Computed values

| formula | system | theory | remark | result |
|---|---|---|---|---|
| phosphorus–chromium neutral-atom pair in isolation | head-on impact, CM-frame energies, lowest electronic state obtained | scalar-relativistic CCSD(T) | not checked against measurements | closest-approach distance at 1 eV 1.663 Å; closest-approach distance at 3 eV 1.571 Å; closest-approach distance at 10 eV 1.392 Å; closest-approach distance at 100 eV 0.909 Å; closest-approach distance at 300 eV 0.688 Å; closest-approach distance at 1000 eV 0.4539 Å |
| carbon–tellurium neutral-atom pair in isolation | head-on impact, CM-frame energies, lowest electronic state obtained | scalar-relativistic LDA | not checked against measurements | closest-approach distance at 1 eV 1.426 Å; closest-approach distance at 3 eV 1.386 Å; closest-approach distance at 10 eV 1.286 Å; closest-approach distance at 30 eV 1.125 Å; closest-approach distance at 100 eV 0.877 Å; closest-approach distance at 300 eV 0.646 Å |